Computed values

| Crystal | Case | Functional | Remark | Result |
|---|---|---|---|---|
| Si-terminated fluorite CoSi$_{2}$(111)/O/Si-terminated fluorite CoSi$_{2}$(111) junction with 3.3 O atoms/nm² | stacking from bottom to top, close-packed rows parallel, leads aligned | DFT (r2SCAN) | an idealized interface; a lower structure may exist | mean Bader charge of the interlayer's O atoms -1.68 e; shortest O-Si distance 1.64 Å; shortest O-Co distance 1.99 Å |
| Si-terminated fluorite NiSi$_{2}$(111)/O/Si-terminated fluorite NiSi$_{2}$(111) junction with 14.3 O atoms/nm² | stacking from bottom to top, close-packed rows parallel, leads aligned | DFT (r2SCAN) | an idealized interface; a lower structure may exist | mean Bader charge of the interlayer's O atoms -1.69 e; shortest O-Si distance 1.59 Å; shortest O-Ni distance 2.85 Å |
| the MnP-type PtSi(010) / 3 O atoms per nm² / MnP-type PtSi(010) junction | listed from the bottom up, close-packed rows parallel | DFT (r2SCAN) | an idealized interface; a lower structure may exist | mean Bader charge of the interlayer's O atoms -1.73 e; shortest O-Si distance 1.63 Å; shortest O-Pt distance 3.06 Å |
| CsCl-type NiAl(110)/15.5 O atoms per nm²/CsCl-type NiAl(110) junction | stack given from the bottom upwards, close-packed rows aligned | DFT (r2SCAN) | an idealized interface; a lower structure may exist | mean Bader charge of the interlayer's O atoms -1.76 e; shortest O-Al distance 1.76 Å; shortest O-Ni distance 2.96 Å |
| bcc W(110)/O/bcc W(110) junction with 45.8 O atoms per nm² | stack given from the bottom upwards, close-packed rows aligned | DFT (r2SCAN) | an idealized interface; a lower structure may exist | mean Bader charge of the interlayer's O atoms -1.06 e; shortest O-W distance 1.67 Å |